{"compound": "rhombohedral ScKSeTe", "space_group": "R3m", "method": "r²SCAN", "electron effective mass [m0]": 0.69}
{"compound": "rhombohedral SnPd₂Sc₂", "space_group": "R-3m", "system": "(0001) facet, 4.9 Å thin film", "method": "LDA", "remark": "doubtful: it includes the strain energy of another functional's geometry", "surface formation energy [J m-2]": 1.48}